{"formula": "alpha-yttrium trialuminide", "case": "-2.4% biaxial strain in the (0001) plane", "xc": "DFT-LDA", "remark": "doubtful", "energy relative to the unstrained cell [meV/atom]": 11.07}
{"formula": "HfZrGe2O8", "sg": "I-4", "case": "-0.75% biaxial strain in the (001) plane", "xc": "DFT (PBEsol)", "energy relative to the unstrained cell [meV/atom]": 1.917, "mean in-plane stress, positive in tension [GPa]": -3.678}
{"formula": "rhombohedral CdCl2 (cadmium chloride)", "sg": "R-3m", "case": "+1% biaxial strain in the (0001) plane", "xc": "DFT-LDA", "energy relative to the unstrained cell [meV/atom]": 1.006, "mean in-plane stress, positive in tension [GPa]": 0.681}
{"formula": "tetragonal SrSnO3", "sg": "I4/mcm", "case": "+1.5% biaxial strain in the (100) plane", "xc": "rigid-ion Morse (force field)", "energy relative to the unstrained cell [meV/atom]": 5.549, "mean in-plane stress, positive in tension [GPa]": 4.328}
{"formula": "chalcopyrite copper indium diselenide", "case": "+0.75% shear strain between [100] and [001]", "xc": "DFT (PBEsol)", "energy relative to the unstrained cell [meV/atom]": 0.135}
{"formula": "B2NP", "sg": "R3m", "case": "+1.5% biaxial strain in the (0001) plane, other dimensions held", "xc": "GFN1-xTB (tight binding)", "energy relative to the unstrained cell [meV/atom]": 6.071, "mean in-plane stress, positive in tension [GPa]": 7.134}
{"formula": "InGa4Sb5", "sg": "R3m", "case": "-1.5% uniaxial strain along [0001]", "xc": "DFT (PBEsol)", "energy relative to the unstrained cell [meV/atom]": 1.759, "uniaxial stress, positive in tension [GPa]": -1.163}
{"formula": "rhombohedral Hg2SeTe", "sg": "R3m", "case": "+1% biaxial strain in the (10-10) plane", "xc": "MACE-MPA-0+D3(BJ) (machine-learned potential)", "energy relative to the unstrained cell [meV/atom]": 1.095, "mean in-plane stress, positive in tension [GPa]": 0.539}
{"formula": "orthorhombic Mg4O7Zn3", "sg": "Imm2", "case": "+3% biaxial strain in the (010) plane", "xc": "MACE-MPA-0+D3(BJ) (machine-learned potential)", "energy relative to the unstrained cell [meV/atom]": 13.78, "mean in-plane stress, positive in tension [GPa]": 7.125}
{"formula": "rhombohedral FeGaO6Sb2", "sg": "R3", "case": "-4.5% biaxial strain in the (0001) plane", "xc": "SevenNet-0 (machine-learned potential)", "energy relative to the unstrained cell [meV/atom]": 34.03, "mean in-plane stress, positive in tension [GPa]": -10.58}
{"formula": "rhombohedral P2PbSi", "sg": "R3m", "case": "+1.6% biaxial strain in the (0001) plane", "xc": "optB88-vdW", "energy relative to the unstrained cell [meV/atom]": 4.839, "mean in-plane stress, positive in tension [GPa]": 1.716}
{"formula": "monoclinic BiS4SbTl2", "sg": "C2/m", "case": "+3% shear strain between [100] and [010]", "xc": "DFT (PBEsol)", "energy relative to the unstrained cell [meV/atom]": 2.716, "shear stress [GPa]": 1.139}